Computed values

otherwise clean Si(001)-2×1, reaction Si2H5* → SiH2* + SiH3* (decomposition of an adsorbed fragment; the group's SiH3 moves to a surface Si atom that is three or more bonds from its site, and its Si atom bonds to a surface Si atom that is two bonds from its site) at the two atoms of one dimer (Si-Si2H5 and Si-H), 2.36 nm² cell / r2SCAN+rVV10 (remark: this method missed its lab check on barriers; a state with two lone dangling bonds may have a lower, spin-polarized form; other bonds change too) / barrier height 1.47 eV / reverse activation barrier E<sub>a</sub>(rev) 2.21 eV
otherwise clean Si(001)-2×1, reaction CH3* + H* → CH4(g) (recombinative desorption) at the two atoms of one dimer (Ge-CH3 and Ge-H), 2.36 nm² cell / rev-vdW-DF2//r2SCAN+rVV10 (remark: r2SCAN+rVV10 missed its lab check on barriers; a higher saddle may lie on the way; other bonds change too; the surface rearranged as it relaxed) / barrier height 2.01 eV / reverse barrier from the adsorbed products 1.52 eV
dried amorphous SiO<sub>2</sub> surface exposing strained Si sites (free OH density 1.4 nm⁻²), reaction RuO4 → RuO3* + O* (opening one of the surface's Si-O bonds), 1.45 nm² cell / optB88-vdW//r2SCAN+rVV10 (remark: r2SCAN+rVV10 missed its lab check on barriers; a higher saddle may lie on the way; an unconfirmed saddle; one patch of a glass that a learned potential made; the slab has a lower form) / transition-state energy relative to the adsorbed state 0.65 eV / E<sub>TS</sub> relative to the separated reactants -0.16 eV
β-Si<sub>3</sub>N<sub>4</sub>(0001) with 6.0 × 10^14 cm⁻² NH<sub>2</sub> and 6.0 × 10^14 cm⁻² NH, etch step (*N)SiF3 + H2O(g) → *NH + SiF3(OH)(g) (H2O breaking the last Si-N back bond; once the site has reacted with 2 HF; the site also has a dative bond), 1.50 nm² cell / rev-vdW-DF2//r2SCAN+rVV10 (remark: r2SCAN+rVV10 missed its lab check on barriers; the reference surface relaxed to a lower form) / intrinsic barrier from the adsorbed state 1.07 eV / transition state energy with respect to the separated reactants 0.57 eV / reverse barrier from the adsorbed products 1.52 eV